First-principles data

Zr (P6_3/mmc, No. 194), H–vacancy complex, H adjacent to 3 Zr, relative to the vacancy-free host and H2 gas
functional: r2SCAN meta-GGA
remark: not checked against measurements
solution energy E_sol excluding zero-point energy: 1.46 eV
ZPE-corrected solution energy: 1.52 eV

electron-induced dipolar dissociation of gaseous SnCl(OH) into SnCl⁺ and OH⁻
functional: ωB97M-V//ωB97X-D3(BJ)
remark: not checked against measurements
0 K thermochemical limit for the reaction: 9.43 eV

non-crystalline Si3N4 with 4.3 surface NH2 and 4.3 surface NH per square nanometer, RuO4 adsorbed on a full inhibitor layer of 2,2,6,6-tetramethyl-3,5-heptanedione (enol) (bound by Hthd + NH2* → C11H19O2* + NH3; 1.7 per nm²), less one molecule per cell,, 1.16 nm² supercell
functional: HSE06-D3(BJ)//r²SCAN+rVV10
remark: not checked against measurements; one patch of a glass that a learned potential made; the reference layer relaxed to a lower form; the slab has a lower form
molecular ΔE_ads (negative for binding): -0.72 eV

clean GaN(10-10) surface, N atom (in C6H18HfN3; bonded to 2 C and Hf, and to Ga of the surface; one of 2 alike) of the adsorbed product of the step Hf(NMe2)4 → Hf(NMe2)3* + NMe2*, adsorption density 1.01 nm⁻²
functional: HSE06 ΔSCF on r²SCAN+rVV10 geometries
remark: not checked against measurements; the product may have lower forms
N 1s binding energy minus that of N bonded to 2 C and one Hf in Hf(NMe2)4 gas: 1.01 eV

CoSi2 (Fm-3m, No. 225), point defect Ni_Si
functional: optB86b-vdW on r²SCAN geometries
remark: not checked against measurements
dissolution energy of Ni with elemental bulk Ni and Si as reference states: 1.03 eV

one Ca atom on free-standing monolayer 1H-WS2 with two neighbouring empty S columns
functional: r²SCAN+rVV10
remark: not checked against measurements; assumes that the spin changes freely
energy barrier for passing through the monolayer from the landing site: 4.20 eV

missing O atom with H added, near the boundary of amorphous SiO2 on amorphous InGaZnO4, distance from interface 1 into the amorphous InGaZnO4: 0.8 Å
functional: HSE06 hybrid DFT
remark: one site in one model; one charge is only metastable; the passivant doesn't stay bonded at the defect; includes a wider rearrangement of the stack; this method missed its lab check
E(+3/+1) − E_V, with E_V of amorphous InGaZnO4: 2.70 eV

SiO2 on (110)-oriented Si, O atom (bonded to 2 Si at 1.61 to 1.62 Å with an angle of 153°; 2.5 Å from the defect's centre; 4.9 Å into the amorphous SiO2 from the interface) at an O vacancy (charge 0; 5.5 Å into the amorphous SiO2 from the interface) in a stack
functional: r²SCAN ΔSCF on HSE06 geometries
remark: atoms' shifts narrowly missed their lab check; one small model of the interface
O 1s chemical shift from the average binding energy in the bulk-like region of the amorphous SiO2 in the absence of the defect: -0.10 eV